Computed values

Task: estimate the r2SCAN result for Os<sub>2</sub>Ba<sub>6</sub>ON<sub>6</sub> (R-3, rhombohedral).
Answer: site moments (Os) 0.37 μB

Q: What does r2SCAN+U give for SrNiSe<sub>2</sub>O<sub>8</sub> (R-3, rhombohedral)?
A: The energy above hull is 48 meV/atom and the density is 4.72 g/cm³.

Q: What does r2SCAN+U give for CrAlZnO<sub>4</sub> (Imma, orthorhombic)?
A: The bulk modulus is 205 GPa.

Task: estimate the r2SCAN+U result for NbRhCoO<sub>6</sub> (P4<sub>2</sub>nm, tetragonal).
Answer: volume 10.3 Å³ per atom

Task: estimate the r2SCAN+U+rVV10 result for TlCuMnCl6 (C2).
Answer: calculated band gap 0.37 eV

Q: What does r2SCAN give for V3Mn8In (P3m1)?
A: The mean Bader basin volume (V) is 13.1 Å³, the mean Bader basin volume (Mn) is 14.4 Å³ and the mean Bader basin volume (In) is 19.4 Å³.

Task: estimate the r2SCAN result for La5ScAg6 (Immm).
Answer: elastic constant (C44) 18.0 GPa, elastic constant (C55) 11.8 GPa and elastic constant (C66) 20.8 GPa

Q: What does r2SCAN give for AlSrGe<sub>3</sub> (I4mm, tetragonal)?
A: The quadrupole coupling size (Al) is 1.41 MHz and the highest NQR line (Al) is 0.422 MHz.

Q: What does r2SCAN give for Pd<sub>3</sub>CaO<sub>6</sub> (Cmmm, orthorhombic)?
A: The volume is 11.6 Å³ per atom.

Task: estimate the r2SCAN result for Pb<sub>3</sub>Lu<sub>5</sub> (P6<sub>3</sub>/mcm, hexagonal).
Answer: field gradient Vzz (Pb) 22.6 ×10²¹ V/m² and field gradient's asymmetry (Pb) 0.04

Task: estimate the r2SCAN+rVV10 result for Na<sub>2</sub>(HPO<sub>3</sub>F)<sub>2</sub>·5H<sub>2</sub>O (C2/c, monoclinic).
Answer: bulk over shear modulus 2.20, longitudinal sound speed 4.44 km/s, transverse sound speed 2.36 km/s, mean sound speed 2.64 km/s, Debye temperature 367 K and minimum lattice thermal conductivity 1.1 W/(m K)

Q: What does r2SCAN give for IrRu<sub>3</sub>Hf<sub>4</sub> (I4/mmm, tetragonal)?
A: The permittivity at 633 nm (ε1) is 5.3 and the permittivity at 633 nm (ε2) is 20.

Q: What does r2SCAN+rVV10 shifted to the HSE06 gap give for Tl<sub>3</sub>Rb<sub>2</sub>CsBr<sub>6</sub> (C2/m, monoclinic)?
A: The onset of direct absorption at 1 per μm is 4.36 eV, the calculated onset above band gap is 0.38 eV, the onset of direct absorption at 10 per μm is 4.91 eV, the direct absorption at 589 nm is 0.00 per μm and the efficiency of an ideal solar cell 0.5 μm thick by direct absorption is 0.0 %.

Q: What does r2SCAN give for Gd2Ta2O7Cl2 (C2/m)?
A: The mean spins with what they induce (Gd) is 7 μB.

Q: What does HSE06 give for Cs2ZnTeS (P2_1/m)?
A: The calculated least direct gap is 2.60 eV, the calculated band gap with spin-orbit coupling is 2.56 eV and the calculated least direct gap with spin-orbit coupling is 2.56 eV.

Task: estimate the r2SCAN result for Sn<sub>4</sub>Cu<sub>2</sub>NbTi (P4mm, tetragonal).
Answer: quadrupole coupling size (Nb) 40.1 MHz, highest NQR line (Nb) 6.68 MHz, field gradient Vzz (Cu) -0.41 ×10²¹ V/m², field gradient's asymmetry (Cu) 0.52, quadrupole coupling size (Cu) 2.18 MHz and highest NQR line (Cu) 1.14 MHz